gaseous RhH(PF3)4 (name: hydridotetrakis(trifluorophosphine)rhodium) was studied in ωB97M-V//ωB97X-D3(BJ) (remark: not checked against measurements), where its first vertical ionization energy equals 9.49 eV, its ionization energy (adiabatic) equals 8.29 eV, its adiabatic EA equals 1.01 eV and its vertical detachment energy (VDE) of the anion equals 2.47 eV.
An In atom (neighbours O at 2.06, 2.09, 2.13, 2.18 and 2.27 Å; nearest metal Ga at 2.95 Å; 5.28 Å from the defect) at an O vacancy holding one H (charge 0; as H on metal; the missing O was bonded to 2 In and 1 Zn; nearest metals In at 1.9 Å, In at 2.2 Å, Zn at 2.4 Å, Ga at 3.4 Å and Ga at 3.6 Å) in amorphous InGaZnO4 was studied in LAK on r2SCAN geometries (remark: a learned potential made the glass; it may ionize in a larger cell; this form is never the stable one in HSE06), where its s-like net spin within the atom's PAW radius equals 0.003 electrons, its l = 1 projected spin population in the atom's PAW augmentation sphere equals 0.001 electrons and its d-orbital spin population in the atom's PAW sphere equals 0.000 electrons.
Within HSE06-D3(BJ)//r2SCAN+rVV10, the reaction Al* + F* + H(Me2amd)(g) → Al(Me2amd)* + HF(g) (Me2amd = N,N'-dimethylacetamidinate) at a top Al atom (originally bonded to 5 F) on α-AlF3(01-12), five-coordinated site (1.92 nm^2 surface supercell) (remark: not checked against measurements) is found to have a reaction energy of the ligand uptake step of -0.95 eV.
cyclo[C(CHCH2)CHCHCHCHCH]* → cyclo[C(CHCH)CHCHCHCHCH]* + H* on Ru(10-11) was studied in RPBE//rev-vdW-DF2, where its forward barrier Ea,fwd, referenced to the adsorbed reactant equals 0.47 eV and its transition-state energy referenced to the vapor-phase reactant equals -1.25 eV.